Compound  Symmetry  System  Theory  Remark  Result
B + Hg system (two neutral atoms in free space)  -  lowest-energy state found, with respect to the isolated atoms  scalar-relativistic MP2  not checked against measurements  pair potential V(r) at r = 0.2 Å 6349.9 eV; pair potential V(r) at r = 0.25 Å 3927.5 eV; pair potential V(r) at r = 0.3 Å 2589.0 eV; pair potential V(r) at r = 0.35 Å 1761.2 eV; pair potential V(r) at r = 0.4 Å 1232.1 eV; pair potential V(r) at r = 0.45 Å 888.1 eV
pristine (100) face of TiN  -  ordered monolayer of the thiol C11H24OS (R-SH → RS* + ½ H2, R = 11-hydroxyundecyl), packing density 3.2 molecules/nm², 2 per supercell  rev-vdW-DF2  this kind of calculation missed its lab check; such tilts were far too large  average inclination of the tails to the substrate normal 56.5 degrees
gas-phase oxidative addition Ir(hfac)(CO)2 + H2 → IrH2(hfac)(CO)2  -  hfac: hexafluoroacetylacetonate  ωB97X-D3(BJ)  -  Hirshfeld charge at the Ir center of the product 0.16 e
OH-terminated amorphous InGaZnO4 (6.9 OH nm⁻²)  -  MoO2Cl2 adsorbed on a full inhibitor layer of (dimethylamino)trimethylsilane (bound by SiMe3(NMe2) + H* → SiC3H9* + C2H7N; 3.4 per nm²), less one molecule per cell,, simulation cell cross-section 1.16 nm²  ωB97M-V//r²SCAN+rVV10  not checked against measurements; one patch of a glass that a learned potential made; the slab has a lower form  energy of molecular adsorption, with negative values meaning bound -1.39 eV
isolated slab with 6 metal-atom layers built from bulk ferroelectric Pca21 Hf0.5Zr0.5O2 in the (001) orientation  -  polar axis c, Hf and Zr in alternate planes, at +1.5% biaxial strain, with 1 × (OH⁻ added on the positive face and H⁺ added on the negative face) per 27 Å² cell  r²SCAN+rVV10  not checked against measurements; sensitive to the arrangement of H; the k-mesh can miss a band edge  ionization energy at the positive polar face 6.66 eV; ionization potential of the negatively polarized surface 6.31 eV; electron affinity χ of the positively poled surface 2.63 eV; P− surface electron affinity 2.28 eV; calculated VBM–CBM gap (counting any surface states) 4.0 eV
O vacancy with added H near the amorphous SiO2/amorphous InGaZnO4 interface  -  within non-crystalline InGaZnO4, 2.2 Å from interface no. 1  HSE06 hybrid DFT  one site in one model; the passivant doesn't stay bonded at the defect; includes a wider rearrangement of the stack; its depth differs with its charge; not checked against measurements  H dissociation energy to interstitial H 6.0 Å into a-InGaZnO4, E_F at the CBM of a-InGaZnO4 0.10 eV
gaseous HfCl3(OH)  -  name: trichloro(hydroxo)hafnium  CCSD(T)//ωB97X-D3(BJ)  not checked against measurements  IP_vert 11.74 eV; adiabatic ionization energy (AIE) 11.17 eV; adiabatic electron affinity 0.65 eV; E(neutral) − E(anion) at the anion's equilibrium geometry 2.10 eV
complex of one oxygen vacancy and 2 hydrogen atoms near the a-Al2O3/a-SiO2 interface  -  within non-crystalline Al2O3, 1.2 Å from interface no. 1  HSE06 hybrid DFT  one site in one model; a metastable level; the defect moves or rebonds away from this site; this method missed its lab check  E_t − E_v (+2/+1), a-Al2O3 4.87 eV
gaseous nBuOH  -  name: 1-butanol  binary-encounter-Bethe (BEB) theory on Hartree-Fock orbitals with an ωB97M-V threshold  not checked against measurements  Maxwellian EII rate coefficient at kT_e = 2 eV 1.6e-16 m³/s; Maxwellian EII rate coefficient at kT_e = 3 eV 1.6e-15 m³/s; Maxwellian EII rate coefficient at kT_e = 5 eV 1.2e-14 m³/s; Maxwellian EII rate coefficient at kT_e = 10 eV 7.5e-14 m³/s
the gas-phase reaction Hf(OEt)4 + HF → HfF(OEt)3 + EtOH  -  -  transition-state theory on PBE0-D3(BJ)  not checked against measurements; the reactants first form a complex; the barrier from the reactants' complex may be much higher  log10 k_eff (s⁻¹) per molecule at 100 Pa co-reactant pressure and 200 °C 6.1; log10 k_eff (s⁻¹) per molecule at 100 Pa co-reactant pressure and 300 °C 5.3; log10 k_eff (s⁻¹) per molecule at 100 Pa co-reactant pressure and 400 °C 4.7
gas-phase dissociative ionization e⁻ + AlCl(NHtBu) → AlCl⁺ + NHtBu + 2 e⁻  -  -  ωB97M-V//ωB97X-D3(BJ)  not checked against measurements  0 K thermochemical limit for the reaction 11.32 eV
gaseous GeHCl⁺  -  doublet, cation of: chlorogermylene  ωB97X-D3(BJ)  -  zero-point energy correction 0.186 eV
hexagonal Co  P63/mmc, #194  randomly distributed O interstitials, 6.2 for every 100 sites of the host lattice, starting from ferromagnetic order, stationary atoms, mean over transport directions, conductivities of both spins summed  PBEsol + Kubo-Greenwood  not checked against measurements; spin mixing could raise it  residual resistivity ρ_0 66.3 μΩ-cm; residual resistivity per unit defect concentration 11 μΩ cm per % of sites
MoO2Br2(ads) → MoO2Br(ads) + Br(ads) on Si-terminated tetragonal MoSi2(112)  -  -  rev-vdW-DF2  -  d_TS(Mo-Br), breaking bond 3.33 Å; magnitude of the imaginary frequency at the transition state in the rigid-slab approximation 42 1/cm; q_Bader(ads) at the TS -2.69 e; zero-point energy correction to the forward activation energy -0.02 eV
amorphous Si3N4 with areal densities of 4.3 × 10¹⁴ NH2/cm² and 4.3 × 10¹⁴ NH/cm²  -  Mo atom (in C6MoO6; bonded to 6 C) of reacted Mo(CO)6 (turned into C6H2MoNO6 (with NH2 from the slab, on Si)), θ = 0.86 nm⁻²  r²SCAN+rVV10  one small patch, and a learned potential made the glass; the surface is metastable, as it has a lower form; other products may be lower  distance from Mo to its nearest bonded C neighbour 2.03 Å; d_max(Mo–C) 2.19 Å; height relative to the topmost heavy atom of the surface before adsorption 2.1 Å
film of SiO2 on (001) Si0.75Ge0.25 fully strained to Si  -  O atom (bonded to 2 Si at 1.63 to 1.64 Å with an angle of 146°; 2.6 Å from the defect's centre; 4.5 Å into the amorphous SiO2 from the interface) at an O vacancy (charge 0; 3.0 Å into the amorphous SiO2 from the interface) in a stack  PBEsol ΔSCF on HSE06 geometries  atoms' shifts narrowly missed their lab check; one small model of the interface; the alloy is an ordered stand-in  O 1s BE shift vs. the same atom without the defect -0.29 eV; ΔE_B^initial(O 1s) vs. the same atom without the defect -0.04 eV; core-hole screening contribution to the O 1s shift with respect to the same atom in the absence of the defect -0.25 eV
amorphous WO3 with 4.1 OH per nm² (a model of tungsten's native oxide), carrying the product of O-H* + MoO2Cl2 → O-MoO2Cl* + HCl  -  reaction MoO2Cl* + H2 → MoHO2* + HCl, 1.46 nm² cell  ωB97M-V//r²SCAN+rVV10  not checked against measurements; one patch of a glass that a learned potential made; the precursor's own reaction is doubtful  energy of the adsorbed products relative to the separated reactants 0.91 eV; ΔE_r for non-interacting reactants going to non-interacting products 1.24 eV; reaction energy between isolated reactants and isolated products, surface annealed 0.99 eV; energy required to desorb the gaseous product 0.33 eV
first intermediate in the aqueous cleavage of the Si-O bond of Si(OH)3-OSi(OH)3 (a cluster model of SiO2) by water (helped by acetic acid)  -  3 further explicit waters, etchant at 1 mol/L, associative path; at this point: adduct  ωB97M-V/SMD//B3LYP-D4  -  Si(central)–O(leaving) Wiberg index 0.49; IAO partial charge of the central Si 1.87 e; net atomic charge of the leaving O from IAO population analysis -1.00 e
bare Mo(110) slab  -  tricarbonyl(trimethylenemethane)ruthenium adsorbed, simulation cell cross-section 1.12 nm²  optB88-vdW//r²SCAN+rVV10  not checked against measurements; the adsorbed molecule has a nearly broken bond  energy of molecular adsorption, with negative values meaning bound -4.86 eV
bare W(110) versus amorphous SiO2 with 4.1 OH per nm²  -  initial uptake of MoOCl4 after the inhibitor bis(dimethylamino)dimethylsilane (100 Pa; a layer with a one-molecule gap in each cell wherever it stays), precursor at 10 Pa  transition-state theory on rev-vdW-DF2//r²SCAN+rVV10 (no better than guessing on published processes)  this method missed its lab check on sticking probabilities; first steps on ideal surfaces, not a film's selectivity; one patch of a glass that a learned potential made; the slab has a lower form; this approach missed its lab check on selectivity; uptake on W(110) may be too high  log10 of the relative uptake rate on W(110) versus SiO2 at 250 °C 7.3
SiH4 adsorbate on a clean MgO(100) substrate  -  molecular adsorbate, areal density 0.71 nm⁻²  r²SCAN+rVV10  -  surface deformation energy 0.00 eV; adsorbate distortion energy 0.02 eV; interaction term of the adsorption energy, with adsorbate and surface in their deformed geometries -0.36 eV; nonlocal dispersion component of E_ads -0.15 eV; change in zero-point energy upon adsorption 0.05 eV; highest normal-mode wavenumber of the adsorbate in the harmonic approximation 2233 1/cm
reaction TiCpCl3* → Ti(cyclo[CCHCHCHCH])Cl3* + H* on Si-terminated C54-TiSi2(111) precovered with 7.3 CH3 per nm²  -  cell cross-section 1.36 nm^2  harmonic transition-state theory on RPBE//rev-vdW-DF2  the surface itself rearranges; counts from the reactant's rearranged layer; the top may be too high, as its layer is in a higher form than the reactant's; may include a further rebuilding of the surface; may be too fast, as any rise to the separated fragments isn't counted  base-10 logarithm of the reaction probability per incident gas molecule at 300 °C, if not blocked by the layer -38.9
4H-SiC:N (P63mc, 1.56% of Si sites, [N] = 7.6×10²⁰ cm⁻³)  -  periodic neutral impurity centers of C_1h symmetry, pseudo-cubic site with a first shell of 4 C, pristine r2SCAN lattice vectors, non-SOC calculation  TASK on r²SCAN geometries  not checked against measurements; another form is close in energy, and other methods may prefer it; one dopant per cell can't show mixed charge states  ratio of free-carrier concentration in the host bands to dopant concentration 0.00
Ga–O bond cleavage in Ga(OH)2(H2O)-OGa(OH)2(H2O) (a cluster model of Ga2O3) by H2SO4 in aqueous solution  -  reactants plus 3 explicit H2O, preformed etchant complex conc. 1 M, incoming group attaches to the metal first  r²SCAN-D4/SMD//B3LYP-D4  this method missed its lab check; the metal has fewer neighbors than in many solids, so may react far more easily than its film; the metal may hold too few waters; ωB97M-V's barriers on metals are below measured ones; forms with a further bridge, which can be much lower, were left out  ΔG‡ at 25 °C (maximum rise in G from the reactants or any prior minimum) 57.6 kJ/mol; log10 of the per-bond transition state theory rate in s⁻¹ at 25 °C with 1 M preformed etchant complex 2.7